Calculated properties

When InSbSeTe2 [No. 160] is calculated with rev-vdW-DF2, the E_f is -0.3 eV/atom.
When LiNbO3-type MnSnO3 is calculated with r2SCAN (remark: doubtful: it includes the strain energy of another functional's geometry), the E_f is -1.9 eV/atom.
When ScPb2PTe6 [No. 225] is calculated with PET-MAD-S 1.6 (machine-learned potential), the E_f is 0.0 eV/atom.
When a 2D form of VSSe is calculated with PET-OMat-S (machine-learned potential), the E_f is -0.8 eV/atom.